Calculated properties

A substitutional La impurity at the Hf site adjacent to a substitutional Si impurity at the Hf site in m-hafnium dioxide (charge 0, spin 1/2, about C1 symmetry, nucleus: Hf with 7 O at 2.01 to 2.27 Å, 2.14 Å from the atom with the most spin) was studied in hybrid DFT (HSE06) (remark: a lower, rearranged state exists), where its net spin on the atom (in its Voronoi cell) equals -0.015 electrons, its net s spin on the atom (in its PAW sphere) equals -0.001 electrons, its net p spin on the atom (in its PAW sphere) equals -0.001 electrons and its net d spin on the atom (in its PAW sphere) equals -0.014 electrons.